Simulation summary

| Crystal | Space group | Case | Method | Remark | Result |
|---|---|---|---|---|---|
| AlIn3P2Sb2 | Cmm2, #35 | point defect Sn_Sb, sublattice concentration 1/8 | SevenNet-0 (machine-learned potential) | - | substitution energy E_sub 0.50 eV |
| LiNiScSi | F-43m, #216 | point defect Li_Sc (q = 0), 32-atom supercell, referenced to the pure elements | GGA-PBEsol | doubtful | formation energy 1.61 eV |
| Cd2F5K | Immm, #71 | point defect O_F (3-fold site), sublattice concentration 1/20 | GGA-PBEsol | - | net μ_spin per cell 1 μB; largest on-site spin moment 0.791 μB |
| Nb4Ta3 | I4/mmm, #139 | - | SevenNet-l3i5 (machine-learned potential) | - | enthalpy of formation -0.01 eV/atom |
| Cd3Mg3SSe5 | Cm, #8 | - | mBJ | - | theoretical largest eigenvalue gap in the neighborhood of the Fermi level 2.811 eV; theoretical highest occupied to lowest unoccupied eigenvalue gap 2.811 eV |
| Hf2Mg3N6Ti | C2/m, #12 | - | r²SCAN | - | enthalpy of formation -1.62 eV/atom |
| PdTa2 | Fmmm, #69 | point defect V_Ta (q = 0), Ta-rich environment, 27 atoms per supercell | optB86b-vdW | doubtful: it includes the strain energy of another functional's geometry | formation energy 2.87 eV |
| ordered Mg0.5Hg0.5S (010) surface | Cm, #8 | film thickness 3.8 Å | HSE | - | EA 3.44 eV |
| FeMnNi4Pd2 | Pmm2, #25 | point defect Fe_Ni (q = 0) (site 4 of 4), supercell size: 32 atoms | GGA-PBEsol | - | near-Fermi-level density of states (DOS, window half-width ≈ 0.4 eV) 0.899 states/eV per atom; DOS spin polarization near E_F -23.15 %; net μ_spin per cell 40.39 μB; largest on-site spin moment 3.364 μB |
| Cd7Se5Te3Zn | P3m1, #156 | point defect V_Te (q = 0) (site 3 of 3), supercell size: 48 atoms | HSE | - | theoretical largest eigenvalue gap in the neighborhood of the Fermi level 1.012 eV; theoretical highest occupied to lowest unoccupied eigenvalue gap 1.012 eV |
| Ge2Ni4Pd3PtTi2 | I4mm, #107 | - | r²SCAN | - | average volume per atom 13.9 Å^3/atom |
| LaSc2Zn | P4/mmm | - | r2SCAN+SOC | - | near-Fermi-level density of states (DOS, window half-width ≈ 0.4 eV) 1.139 states/eV per atom |
| Pt5Rh6Ta | Cmmm, #65 | point defect V_Rh (q = 0) (next to 7 Pt, 4 Rh and 1 Ta), 36-atom supercell, referenced to the pure elements | OFR2 | doubtful: it includes the strain energy of another functional's geometry | formation energy 1.77 eV |
| AsCdSbSn | R3m, #160 | - | r²SCAN | - | average volume per atom 31.7 Å^3/atom |
| AlB2-type B2Ta | P6/mmm, #191 | point defect W_Ta, sublattice concentration 1/8 | optB86b-vdW | - | substitution energy E_sub 1.73 eV |
| Zr5Ga4 | P63/mcm | - | GGA-PBEsol | - | near-Fermi-level density of states (DOS, window half-width ≈ 0.4 eV) 0.892 states/eV per atom |
| TiV5 | C2/m | (110) surface, 7.3 Å film | GGA-PBEsol | - | near-Fermi-level density of states (DOS, window half-width ≈ 0.2 eV) 1.310 states/eV per atom |
| PtSrZn | P-62m, #189 | - | PET-OMat-S (machine-learned potential) | - | bulk elastic modulus 59 GPa |
| HfSc5Zn6 (010) surface | Cmmm, #65 | film thickness 7.0 Å | mBEEF | doubtful: it includes the strain energy of another functional's geometry | specific surface energy 1.37 J/m^2 |
| Cl6Cs2Pb | P-3m1, #164 | - | GGA-PBEsol | - | elastic modulus C33 16.15 GPa; elastic modulus C44 2.19 GPa; isotropic Poisson ratio (VRH) 0.311 |
| güggenite (Cu2MgO3) | - | point defect Cr_Cu, sublattice concentration 1/16 | HSE | - | largest on-site spin moment 2.591 μB |
| hexagonal CrSi2 | - | point defect Cd_Si, 16.7% Cd doping | GGA-PBEsol | doubtful: the moment doesn't fit the electron count, so bands are partly filled on this k-mesh | net μ_spin per cell 0.603 μB; largest on-site spin moment 0.232 μB |
| Ag13Pd3 | Amm2, #38 | point defect Au_Ag (site 4 of 7), sublattice concentration 1/26 | GGA-PBEsol | - | near-Fermi-level density of states (DOS, window half-width ≈ 0.4 eV) 0.262 states/eV per atom |
| AsNi2Y5 | Fmmm, #69 | point defect Y_i (q = 0), supercell size: 32 atoms | r²SCAN | - | displacement d_max of the most displaced host atom 0.721 Å |